Calculated properties

Crystal; Space group; System; Functional; Remark; Result
SiO2 (amorphous, dried, strained and exposed Si, free OH: 1.4/nm²); -; "Co atom (in C7H5CoO2; bonded to 7 C, and to Si of the surface) of reacted CoCp(CO)2 (inserted into a surface Si-O bond), adsorbed at an areal density of 0.69/nm²"; r2SCAN ΔSCF on r2SCAN+rVV10 geometries; "its lab check passed, but had no case like this; one small patch, and a learned potential made the glass; the surface is metastable, as it has a lower form; its calibration, in a metal, may not carry over; other products may be lower; less sure for a transition metal in a compound"; Co 2p3/2 core ionization energy (relative to the vacuum level of the surface with no adsorbate, calibrated using one experimental peak) 787.00 eV
defect complex of Hf_Zn and H near the interface of amorphous Al2O3 on amorphous InGaZn4O7; -; 2.3 angstroms inside the InGaZn4O7 (amorphous) from interface 1; HSE06; one site in one model; "total spin magnetization in charge state +2 1 μ_B; largest local magnetic moment by Hirshfeld analysis, on In, charge state +2 0.27 μ_B"
single gas-phase pair of neutral Al and S atoms; -; head-on approach along the lowest potential curve found, at the stated c.m. energy; scalar-relativistic ωB97M-V; not checked against measurements; "apsis of the collision at 1 eV 1.552 Å; apsis of the collision at 3 eV 1.496 Å; apsis of the collision at 10 eV 1.362 Å; apsis of the collision at 30 eV 1.154 Å; apsis of the collision at 100 eV 0.851 Å; apsis of the collision at 300 eV 0.613 Å"
(2×1)-reconstructed Si(100) surface with each dimer atom capped by one H; -; intact adsorbed GaCl3, adsorbed at an areal density of 0.85/nm²; r2SCAN on r2SCAN+rVV10 geometries; at best metastable, as a reacted form is lower; change in the vacuum energy level from the adsorbate-free to the adsorbate-covered surface 0.67 eV
one Cr atom on free-standing monolayer 1H-MoSe2 with two Se vacancies, one in each face and as close as they can be; -; -; r2SCAN+rVV10; this method missed its lab check; "−ΔE_ads at the most stable site, relative to the free atom 2.54 eV; energy of the transition state for crossing the sheet, with the free atom as zero -0.16 eV; adsorption energy at the most stable site relative to bulk Cr, negative if more stable than the bulk 1.20 eV; saddle-point energy for Cr permeation through the sheet, relative to bulk Cr 3.59 eV; energy at the global minimum site vs. adatom on the pristine sheet -1.39 eV; energy at the through-sheet saddle point with respect to an adatom on the defect-free sheet 1.00 eV"
amorphous In-Ga-Zn-O (In:Ga:Zn = 1:2:1); -; "O atom (bonded to 3 Ga; 3.58 Å from the defect) at interstitial H (charge +1; as a hydroxyl; nearest metals Ga at 2.4 Å, Ga at 2.4 Å, Zn at 2.4 Å, Ga at 2.7 Å and Zn at 2.9 Å)"; HSE06 on r2SCAN geometries; "such values missed their lab check; a learned potential made the glass"; C_Q(¹⁷O) 5.92 MHz
Si on a Ru site at the Σ7 (321)[-111] symmetric tilt grain boundary of CsCl-structured RuAl; -; Γ = 1/1.00 atoms/nm²; r2SCAN; not checked against measurements; E_seg,min (from a substitutional site in bulk RuAl, negative if bound) -1.16 eV
B at the (10-11)[1-210] symmetric tilt boundary in hexagonal close-packed Ru; -; interstitial solute, areal density 7.6 nm⁻²; r2SCAN; the solute changed the boundary's structure; "shortest boron-ruthenium distance 2.02 Å; net atomic charge of the B solute from Bader analysis -0.02 e; Δδ_n (normal expansion, relative to clean GB) 0.46 Å"
pre-reaction complex of the gas-phase ligand exchange Ta(CH3)3Cl2 + SiH2Cl2 → Ta(CH3)2Cl3 + SiH2ClCH3; -; spin multiplicity 1; PW6B95-D3(BJ)//ωB97X-D3(BJ); not checked against measurements; relative enthalpy ΔH at 298 K (isolated reactants taken as zero) -15.3 kJ/mol
zincblende Si0.5Ge0.5; F-43m; H–Sb complex (H(i)–Sb(Si)), ordered compound, not a random alloy, M_tot(q = +2) = 0 μB, M_tot(q = +1) = 1 μB, q = +1 in a local, not global, energy minimum; DD-r2SCAN; "one charge is never the lowest (negative U); the pair isn't bound at some charges"; "configuration-coordinate difference ΔQ between the q = +2 and q = +1 equilibrium geometries 1.17 amu^½ Å; largest atomic displacement between the +2 and +1 charge states 0.09 Å"
single gas-phase pair of neutral Rb and Sb atoms; -; lowest potential curve found, separated-atom asymptote set to zero; scalar-relativistic MP2; not checked against measurements; "V(r = 1.5 Å) 36.61 eV; V(r = 1.6 Å) 25.53 eV; V(r = 1.8 Å) 12.55 eV; V(r = 2 Å) 6.317 eV; V(r = 2.2 Å) 3.278 eV; V(r = 2.4 Å) 1.791 eV"
a-In-Zn-O (cation ratio In:Zn = 1:1); -; "In atom (bonded to 5 O; to 4 O without the defect; 2.70 Å from the defect) at interstitial H (charge -1; as a hydroxyl; nearest metals Zn at 2.4 Å, Zn at 2.4 Å, Zn at 2.5 Å, In at 2.7 Å and In at 3.0 Å)"; r2SCAN; "such values missed their lab check, which had only other elements; a learned potential made the glass; it may ionize in a larger cell; metals trap two of the electrons, and in HSE06 such forms are almost never as stable as charge +1"; "¹¹⁵In NQCC (C_Q) 148 MHz; electric-field-gradient (EFG) asymmetry η 0.63"
splitting of chemisorbed Al(C2H5) into a aluminum adatom and adsorbed C2H5 on CoAl(110) with a mixed aluminum/cobalt termination; -; -; harmonic transition-state theory on RPBE//rev-vdW-DF2; -; "log₁₀ of the forward rate constant k_f (s⁻¹) at 200 °C -5.7; log₁₀ of the forward rate constant k_f (s⁻¹) at 300 °C -2.7; log₁₀ of the forward rate constant k_f (s⁻¹) at 400 °C -0.5; log10(k_rev/s⁻¹) at 300 °C, per site at unit coverages 7.5"
tetragonal (P42/nmc) Hf0.5Zr0.5O2 co-doped with 6.25 at.% Al and 6.25 at.% Ta (cation basis); -; σ = 0, single SQS configuration, Hf14Zr14Al2Ta2O64; r2SCAN+rVV10; the tetragonal cell is distorted, and is tetragonal only on average; cell volume normalized per cation site 33.35 Å^3
gaseous ZnH(OEt); -; name: ethoxohydridozinc; r2SCAN-D4//ωB97X-D3(BJ); not checked against measurements; "IE_v 9.32 eV; adiabatic ionisation potential (AIP) 8.97 eV"
NH2 adsorbed on bare TiN(100); -; coverage 0.86 per nm², intact; vdW-DF2; -; minimum N-Ti distance between adsorbate N and surface Ti 1.97 Å
4H-SiC (P63mc) with N on 2.08% of the Si sites (1.0×10²¹ cm⁻³); -; periodic array of neutral dopants, site beside 4 C (hexagonal), at the undoped r2SCAN lattice, site symmetry 3m, no spin-orbit coupling; r2SCAN; "not checked against measurements; another form is close in energy, and other methods may prefer it"; "nitrogen character of the conduction band edge 1.7 %; E_c(minority spin) − E_c(majority spin) 0.014 eV"
γ-SrRh2As2; -; r2SCAN lattice parameters and atomic positions; PBEsol; -; "G/A (ballistic) across (001) 0.474 ×10¹⁵ S/m²; G/A (ballistic) across (100) 0.490 ×10¹⁵ S/m²; G/A (ballistic) across (110) 0.519 ×10¹⁵ S/m²; G/A (ballistic) across (101) 0.501 ×10¹⁵ S/m²; G/A (ballistic) across (111) 0.522 ×10¹⁵ S/m²"
reaction MoF* → Mo* + F* on Mo/N-terminated β-Mo2N(001); -; -; r2SCAN+rVV10//rev-vdW-DF2; this method puts whole depositions too far uphill; ΔE_rxn (species adsorbed separately) 0.77 eV
amorphous In-Ga-Zn-O (In:Ga:Zn = 3:1:2); -; "O atom (bonded to 2 Ga and 1 Zn; 2.32 Å from the defect) at interstitial H (charge -1; as a hydroxyl; nearest metals In at 2.7 Å, In at 2.8 Å, In at 2.8 Å, Ga at 2.9 Å and Zn at 3.3 Å)"; r2SCAN; "such values missed their lab check; a learned potential made the glass; it may ionize in a larger cell; metals trap two of the electrons, and in HSE06 such forms are almost never as stable as charge +1"; "C_Q(¹⁷O) 4.63 MHz; electric-field-gradient (EFG) asymmetry η 0.65"
aq. H2O2 oxidation of Ge(OH)3-SnH3 (Ge-Sn bond, GeSn cluster model); -; with 3 more explicit water molecules and 1 mol dm⁻³ etchant, oxidation in more than one step, not the most favourable route found; LC-ωPBE-D3(BJ)/SMD//B3LYP-D4; this method missed its lab check; Gibbs free energy of activation ΔG‡ at 25 °C for the greatest climb from the reactants or any previously reached minimum 168.8 kJ/mol
4H-SiC; P63mc; C on Si's site next to a vacancy of Si, 4H polytype, charge -1, spin 3/2, on the hexagonal site of Si and the quasi-cubic site of Si, about Cs symmetry, nucleus: Si with 4 C at 1.84 to 1.93 Å, 3.52 Å from the atom with the most spin, mean of 2 alike; DD-PBE0 on HSE06 geometries; the isotropic part lacks core polarization; "isotropic part of the ²⁹Si hyperfine tensor 7.88 MHz; silicon-29 dipolar hyperfine coupling constant (A∥ − A_iso)/2 -0.33 MHz"
C at the Σ7 (111) twist grain boundary in fcc Cu; -; 0.86 solutes per nm² of boundary; r2SCAN; this method missed its lab check; E_seg at the most stable site (reference: most stable site in bulk Cu, negative = bound) -0.58 eV
monoclinic HfO2; -; C–C complex (C(O)–C(O)), global-minimum configuration found for each charge state; r2SCAN; "the supercell may bias an open shell's anisotropy; not checked against measurements"; "sensitivity of the defect formation energy to biaxial tensile strain in the (001) plane, charge state +1, electron chemical potential at the VBM -62 meV/%; strain derivative of the defect formation energy under uniaxial tension along [100], charge state +1, Fermi level at the VBM -44 meV/%"
TS3 for Si–O cleavage by HF in the SiO2 cluster model Si(OSiH3)2Cl-OSiH3 in aqueous solution; -; "3 further explicit waters, etchant at 1 mol/L, associative path; at this point: Si-O breaks"; ωB97M-V/SMD//B3LYP-D4; -; "Si-O WBO (bond to leaving group) 0.20; IAO atomic charge at the Si centre 1.81 e; IAO atomic charge on the departing O atom -0.87 e"
the reaction C2H4* → 2 CH2* on Si-terminated PtSi(011) (axes b < a < c); -; -; r2SCAN+rVV10//rev-vdW-DF2; not checked against measurements; ΔE_rxn (species adsorbed separately) 1.36 eV
amorphous In-Ga-Zn-O (In:Ga:Zn = 2:1:1); -; "O atom (bonded to 3 In and 1 Zn; 3.36 Å from the defect) at an O vacancy holding one H (charge +1; as H on metal; the missing O was bonded to 2 In and 2 Zn; nearest metals Zn at 1.8 Å, Zn at 2.0 Å, In at 2.3 Å, In at 2.6 Å and Ga at 3.4 Å)"; r2SCAN; "not checked against measurements; a learned potential made the glass; without the cell's charged background, about 0.2 eV higher per unit of positive charge; with the core hole its sign may differ"; "O 1s binding energy shift in the initial-state approximation, relative to the O mean in the pristine film 0.99 eV; initial-state chemical shift of the O 1s XPS binding energy from the same atom's defect-free value -0.04 eV"
Si substituting for Ni at the metastable form of the coincidence interface of Si-terminated NiSi2(111) with N-terminated TiN(111); -; one antisite atom per 0.88 nm², 7:12 coincidence of surface cells, 10.9° rotation, TiN strained by -2.8% and -2.8%; r2SCAN; "not checked against measurements; an idealized interface, with no sites tried inside the TiN; the clean interface may be only metastable; the conductor would break within itself first; the fracture surfaces are metastable"; free-surface segregation energy of an antisite atom from a substitutional site in bulk NiSi2 to the NiSi2 fracture surface (negative if bound) -3.10 eV
zircon-type HfSiO4; -; silicon–oxygen divacancy (V(Si)–V(O)), charge -1, spin 1/2, about C1 symmetry, nucleus: Hf with 8 O at 1.99 to 2.41 Å, 2.13 Å from the atom with the most spin; HSE06; "this charge is never the stable one; the isotropic part lacks core polarization"; "isotropic hyperfine coupling constant of ¹⁷⁷Hf 0.20 MHz; dipolar ¹⁷⁷Hf hyperfine coupling constant T (A∥ = a_iso + 2T) 1.51 MHz"
gas-phase dissociative electron attachment e⁻ + MgCp(SH) → Mg(SH) + Cp⁻; -; -; B2GP-PLYP-D3(BJ)//ωB97X-D3(BJ); not checked against measurements; 0 K thermochemical threshold energy 1.74 eV
aqueous HF + Sb(OH)2(OSb(OH)2) reaction that gives SbF(OH)2 + Sb(OH)3; -; undissociated solutes at 1 mol L⁻¹ in pure water, no explicit solvent molecules; PBE0-D3(BJ)/SMD//B3LYP-D4; "checked against only a few measurements; the continuum hydrates HF too weakly"; G(products) − G(reactants) at 25 °C -38.1 kJ/mol
wurtzite Al0.75Sc0.25N with La on 8.33% of the cation sites; -; (0001) film at -2% biaxial strain, one quasi-random Al32Sc12La4N48 cell; PBEsol; not checked against measurements; "cell parameter a 3.231 Å; c-axis lattice parameter 5.183 Å"